Calculated properties

Formula; Space group; System; Theory; Remark; Result
the aqueous cleavage of the Si-N bond of SiF2-NH in the ring SiF2NH(SiH2NH)3 (a cluster model of silicon nitride) by H3PO4; -; 3 further explicit waters, etchant at 1 mol/L, associative path; r2SCAN-D4/SMD//B3LYP-D4; this method missed its lab check; "G(reactant complex) − G(separated reactants) at 25 °C 18.8 kJ/mol; relative Gibbs energy of TS1 (Si-O bond forming and H transfer, 25 °C, separated reactants taken as zero) 45.7 kJ/mol; Gibbs free energy of the first intermediate (adduct) relative to the separated reactants at 25 °C -10.3 kJ/mol; second-intermediate free energy referenced to the free reactants (adduct, 25 °C) -7.7 kJ/mol; Gibbs energy at 25 °C of the second transition state, where the silicon–nitrogen bond breaks, referenced to infinitely separated reactants 19.9 kJ/mol; ΔG(separated reactants → product complex) at 25 °C -43.1 kJ/mol"
TiSi2 (titanium disilicide); Cmcm, #63; additional atom of phosphorus, kick-out configuration on an Si site; PBEsol + defect scattering theory; "not checked against measurements; less reliable, as a host atom has left its site"; isotropic average of the dilute-limit defect resistivity per at.% 50.5 μΩ cm per at.%